{"compound": "Ag6BaSr2", "space_group": "P6/mmm, hexagonal", "method": "DFT-r2SCAN", "electronic DOS at the Fermi energy [per eV per atom]": 0.36}
{"compound": "C14H20MnN2O10", "space_group": "P-1, triclinic", "method": "r2SCAN+rVV10", "effective electron mass at 10° to the a direction [m0]": 1.5, "effective electron mass at 12° to the [011] direction [m0]": 5.6, "effective electron mass at 12° to the [01−1] direction [m0]": 22}